Calculated properties

r²SCAN+rVV10 run on BaTaP in P4/nmm, tetragonal finished: absolute value of the nuclear quadrupole coupling constant of tantalum = 1000 MHz, highest-frequency Ta NQR line = 214 MHz, electric field gradient Vzz at P = -1.01 ×10²¹ V/m², P-site field-gradient asymmetry parameter = 0.00
r²SCAN+U+rVV10 run on Rb3TlV2Cl9 in C2/m, monoclinic finished: average volume per atom = 28.7 Å³/atom
r2SCAN run on Ca2NiSn3 in Cm finished: average atomic basin volume of calcium from Bader analysis = 15.0 Å3, average atomic basin volume of nickel from Bader analysis = 20.1 Å3, average atomic basin volume of tin from Bader analysis = 32.1 Å3
r2SCAN run on Sr2AgGe3 in Fmmm finished: average atomic basin volume of strontium from Bader analysis = 20.2 Å3, average atomic basin volume of silver from Bader analysis = 26.7 Å3, average atomic basin volume of germanium from Bader analysis = 28.1 Å3
r2SCAN run on RbNaHgF6 in P312 finished: formation enthalpy = -1.95 eV per atom
r2SCAN run on ScTiAg4Al2 in P4/mmm, tetragonal finished: average atomic basin volume of scandium from Bader analysis = 11.0 Å3, average atomic basin volume of titanium from Bader analysis = 11.1 Å3, average atomic basin volume of silver from Bader analysis = 22.1 Å3, average atomic basin volume of aluminum from Bader analysis = 12.8 Å3
r2SCAN run on ScRu6Ga5 in Cmmm, orthorhombic finished: resistivity × MFP, worst axis = 11.2 ×10⁻¹⁶ Ω m², spin polarization P of the electric current = 5 %
r²SCAN+rVV10 run on Cs2Sm2USe6 in C2/m, monoclinic (remark: 4f levels left out) finished: computed band gap = 0.82 eV
r2SCAN run on Pt5AgGe in P4/mmm, tetragonal finished: distance between the nearest platinum and germanium atoms = 2.52 Å, distance between the nearest platinum and silver atoms = 2.78 Å
r²SCAN+rVV10 run on C8H8HoNO9 in P-1 finished: elastic tensor component C44 = 26.3 GPa, elastic tensor component C55 = 10.8 GPa, elastic tensor component C66 = 5.6 GPa, elastic tensor component C14 = -8.9 GPa, elastic tensor component C15 = -1.9 GPa, elastic tensor component C16 = 1.4 GPa
r2SCAN run on NbV2C in Cmcm, orthorhombic (remark: metallic, and in good metals electrons carry most of the heat) finished: electronic heat conductivity λe at room temperature by the Wiedemann–Franz–Lorenz law = 45 W m⁻¹ K⁻¹, ratio of bulk modulus to shear modulus = 1.68, longitudinal wave speed cL = 7.97 km s⁻¹, transverse elastic wave velocity vt = 4.59 km s⁻¹, average elastic wave velocity vm = 5.10 km s⁻¹, Debye characteristic temperature = 666 K, minimum phonon thermal conductivity = 1.8 W m⁻¹ K⁻¹
r2SCAN run on RbFeH4 in C2/m, monoclinic finished: average volume per atom = 12.5 Å³/atom